Calculated properties

Q: What does r2SCAN+D4 give for antimony selenide bromide (SbSeBr) (space group #62)?
A: The bulk modulus K is 19 GPa.